First-principles data

r2SCAN+rVV10 run on Pr3Si2S8Br in C2/c (remark: 4f moments left out) finished: magnetic moment per atom = 0.00 μB/atom
HSE06 hybrid DFT run on Cu2HgIn2S5 in Cm finished: magnetic moment per atom = 0.00 μB/atom
r2SCAN meta-GGA run on Sc2HfN3 in Immm finished: magnetic moment per atom = 0.00 μB/atom
r2SCAN meta-GGA run on Sc4SiTe3 in P2/c finished: magnetic moment per atom = 0.00 μB/atom
DFT (PBEsol) run on Pd9ZnSb2 in P4/mmm finished: magnetic moment per atom = 0.00 μB/atom
r2SCAN meta-GGA run on Ga3PSe3 in Pmn21 finished: magnetic moment per atom = 0.00 μB/atom
r2SCAN meta-GGA run on Ag16Cu8RuO4(PO4)7 in P1 finished: magnetic moment per atom = 0.05 μB/atom
r2SCAN meta-GGA run on VMnFe4Si2 in P4/mmm finished: magnetic moment per atom = 0.00 μB/atom
DFT (PBEsol) run on Ho8CoCu8Pb7 in Fmm2 (remark: 4f moments left out) finished: magnetic moment per atom = 0.00 μB/atom
r2SCAN meta-GGA run on CeCu4Si3 in P4/mmm (remark: the magnetic order is undecided) finished: magnetic moment per atom = 0.09 μB/atom
HSE06 hybrid DFT run on Cu3Ni4HfV16O48 in C2 (remark: the magnetic order is undecided) finished: magnetic moment per atom = 0.12 μB/atom
r2SCAN meta-GGA run on AuZn7Ge8As12P4 in P1 finished: magnetic moment per atom = 0.00 μB/atom
r2SCAN meta-GGA run on Hf2CoP in P21/m finished: magnetic moment per atom = 0.00 μB/atom
r2SCAN meta-GGA run on La2ZnGaC2 in Cm finished: magnetic moment per atom = 0.00 μB/atom
r2SCAN+U+rVV10 run on cobalt(II) pyrophosphate in P21/c finished: magnetic moment per atom = 0.00 μB/atom
r2SCAN meta-GGA run on Sr2CdO3 in C2/c finished: magnetic moment per atom = 0.00 μB/atom
r2SCAN meta-GGA run on Cu12PdO4(PO4)3 in Cm (remark: the magnetic order is undecided) finished: magnetic moment per atom = 0.08 μB/atom
r2SCANh run on Mg2ZrSn(SO4)6 in R3 finished: magnetic moment per atom = 0.00 μB/atom
r2SCANh run on KCuSe in P63/mmc finished: magnetic moment per atom = 0.00 μB/atom
r2SCAN+U run on ZnMnO(PO4) in C2/c finished: magnetic moment per atom = 0.00 μB/atom
HSE06 hybrid DFT run on CuIn2PSe2 in Cc finished: magnetic moment per atom = 0.00 μB/atom
r2SCAN+rVV10 run on YOs2SiC in Cmcm finished: magnetic moment per atom = 0.00 μB/atom
r2SCAN+U run on Sr15Cu8CdO24 in C2 finished: magnetic moment per atom = 0.00 μB/atom
r2SCAN meta-GGA run on Gd2SnO5 in Pnma (remark: the magnetic order is undecided) finished: magnetic moment per atom = 0.00 μB/atom
r2SCAN meta-GGA run on MnCoGa in P4/nmm (remark: the magnetic order is undecided) finished: magnetic moment per atom = 0.31 μB/atom
r2SCANh run on chalcopyrite BeSiAs2 in I-42d finished: magnetic moment per atom = 0.00 μB/atom
r2SCAN meta-GGA run on Ba4ZrN4 in P-1 finished: magnetic moment per atom = 0.00 μB/atom
r2SCAN meta-GGA run on Ca2Ni3Si2 in Pmma finished: magnetic moment per atom = 0.00 μB/atom
r2SCAN+rVV10 run on CeNiB4 in I4/mmm finished: magnetic moment per atom = 0.00 μB/atom
HSE06 hybrid DFT run on HoPO4 in P21/c (remark: 4f moments left out) finished: magnetic moment per atom = 0.00 μB/atom
r2SCAN meta-GGA run on Sr6Ga3O in Cmc21 finished: magnetic moment per atom = 0.00 μB/atom
r2SCAN meta-GGA run on Pt2Ag3 in R-3m finished: magnetic moment per atom = 0.00 μB/atom